Formula & Space group & System & Theory & Remark & Result \\
\hline
Mn13Si3 & Pm-3m & vanadium incorporated on the Mn sublattice (site 2 of 4), 1/26 substitution & GGA-PBEsol & doubtful & D(E) averaged from about 0.4 eV below to about 0.4 eV above E_F 1.025 states/eV per atom; spin polarisation near the Fermi level 41.46 %; net spin magnetization integrated over the cell 9.232 Bohr magnetons; maximum spin magnetic moment on a single atom 2.099 Bohr magnetons \\
Ti2NbZn & P4/mmm & Ta_Nb, 1/8 substitution & rev-vdW-DF2 & - & D(E) averaged from about 0.4 eV below to about 0.4 eV above E_F 1.053 states/eV per atom \\
ZrNbMoN3 & P-3m1 & neutral H_i, 48-atom supercell & SG4 & - & D(E) averaged from about 0.4 eV below to about 0.4 eV above E_F 0.382 states/eV per atom \\
IrCuAl2 & Cmme & Pb_Ir, 1/8 substitution & r²SCAN & - & D(E) averaged from about 0.4 eV below to about 0.4 eV above E_F 0.262 states/eV per atom \\
Ti2In2AgAl3 & Pmmm & - & r²SCAN & - & D(E) averaged from about 0.4 eV below to about 0.4 eV above E_F 0.390 states/eV per atom; ΔE_mix vs. Pmmm Ti2Ag3Al3 and Pmmm Ti2In3Al3 -87 meV/atom \\
TaVN & P3m1 & Nb_Ta, 1/9 substitution & GGA-PBEsol & - & D(E) averaged from about 0.4 eV below to about 0.4 eV above E_F 0.500 states/eV per atom \\
Zr2Zn3 & P4/mbm & neutral V_Zr, 30-atom supercell & r²SCAN+SOC & - & D(E) averaged from about 0.4 eV below to about 0.4 eV above E_F 0.613 states/eV per atom \\
Hf4Ni3P8 & P-4m2 & - & rev-vdW-DF2 & - & D(E) averaged from about 0.4 eV below to about 0.4 eV above E_F 0.412 states/eV per atom \\
Pd3NiSi4 & Pm & - & GGA-PBEsol & - & D(E) averaged from about 0.4 eV below to about 0.4 eV above E_F 0.290 states/eV per atom \\
Nb8As3P5 & Cmm2 & neutral P-on-As antisite (site 1 of 2), 32-atom cell & GGA-PBEsol & - & D(E) averaged from about 0.4 eV below to about 0.4 eV above E_F 0.273 states/eV per atom \\
Nb3Si5C8 & P3m1 & - & DFT-LDA & - & D(E) averaged from about 0.4 eV below to about 0.4 eV above E_F 0.351 states/eV per atom \\
Ta3Nb4C3N4 & P3m1 & - & r²SCAN-L & - & D(E) averaged from about 0.4 eV below to about 0.4 eV above E_F 0.472 states/eV per atom \\
WRu2Ni & P4/mmm & - & r²SCAN & - & D(E) averaged from about 0.4 eV below to about 0.4 eV above E_F 0.641 states/eV per atom \\
Cr4CP3 & C2 & - & GGA-PBEsol & - & D(E) averaged from about 0.4 eV below to about 0.4 eV above E_F 0.682 states/eV per atom; ΔE_mix vs. Cmcm CrP and Cmcm CrC 108.4 meV/atom \\
HgGeSb2 & I-42d & Al substituting for Ge, 1 in 10 & GGA-PBEsol & - & D(E) averaged from about 0.4 eV below to about 0.4 eV above E_F 0.241 states/eV per atom \\
Y2RhPd & P4/mmm & Ni_Pd, 1/8 substitution & r²SCAN & - & D(E) averaged from about 0.4 eV below to about 0.4 eV above E_F 0.538 states/eV per atom \\